## tetragonal Mg2ZnGa in #123
r2SCAN meta-GGA results
spectral extent of optical hyperbolicity: 0.00 eV
mean imaginary dielectric constant ε₂ due to interband transitions at wavelengths of 800 to 2500 nm: 35

## Hf3Fe4Ge4 in Immm
r2SCAN meta-GGA results
Fe-site V_zz: -2.97 ×10²¹ V/m²
EFG asymmetry parameter η at the Fe site: 0.02

## monoclinic Co2Ir in #8
r2SCAN meta-GGA results
elastic constant C11: 433 GPa
elastic constant C12: 160 GPa
elastic constant C13: 190 GPa
elastic constant C22: 426 GPa
elastic constant C23: 196 GPa
elastic constant C33: 400 GPa

## orthorhombic LaNiHf2N4 in #63
r2SCAN meta-GGA results
N_5d(E_F) of La in states/(eV·La atom): 0.077
N_4f(E_F) of La in states/(eV·La atom): 0.048
N_3d(E_F) of Ni in states/(eV·Ni atom): 0.94
N_5d(E_F) of Hf in states/(eV·Hf atom): 0.059
N_2p(E_F) of N in states/(eV·N atom): 0.15